DFT results

At the rev-vdW-DF2 level, the H<sub>2</sub>* + Br* → HBr* + H* step on the Si-terminated (110) facet of Mo<sub>5</sub>Si<sub>3</sub> (remark: DFT didn't follow the whole path) shows a H–H distance at the transition state (breaking bond) of 1.15 angstrom, a H-Br separation at the saddle point for the nascent bond of 1.57 angstrom, a transition-state imaginary-mode wavenumber with immobile slab atoms, sign dropped of 76 cm^-1, a net atomic Bader charges summed over the adsorbate in the transition state of -0.43 e and a zero-point vibrational energy correction to the forward reaction barrier of 0.00 eV. At the rev-vdW-DF2 level, H<sub>2</sub>* + F* → HF* + H* on Mo(321) (10.8 F/nm² precoverage) (periodic surface cell of 1.11 square nanometres) shows a H–H distance at the transition state (breaking bond) of 1.04 angstrom, a H-F separation at the saddle point for the nascent bond of 1.18 angstrom, a transition-state imaginary-mode wavenumber with immobile slab atoms, sign dropped of 654 cm^-1, a net atomic Bader charges summed over the adsorbate in the transition state of -0.63 e and a zero-point vibrational energy correction to the forward reaction barrier of -0.01 eV. At the rev-vdW-DF2 level, the surface dissociation step H<sub>2</sub>(ad) → 2 H(ad) on iridium(211) with a pre-existing fluorine coverage of 14.6 atoms per nm² (periodic surface cell of 1.09 square nanometres) (remark: the layer has a lower arrangement that the search missed; the layer rearranges into a higher form than its reference, and a lower one may exist; getting through the layer probably has a higher barrier) shows a H–H distance at the transition state (breaking bond) of 1.33 angstrom, a transition-state imaginary-mode wavenumber with immobile slab atoms, sign dropped of 554 cm^-1, a net atomic Bader charges summed over the adsorbate in the transition state of 0.18 e and a zero-point vibrational energy correction to the forward reaction barrier of 0.04 eV.